Calculated properties

Within DFT (PBEsol), a LiIr3(100) slab (Imm2) (8.0 Å thick film) is found to have a mean density of states in a window of roughly ±0.2 eV centred on EF of 0.868 states/eV per atom. Within DFT (PBE), LaSeBr (Pnma) is found to have a minimum optical phonon frequency ω_min at the Γ point (imaginary modes negative) of 26.77 1/cm.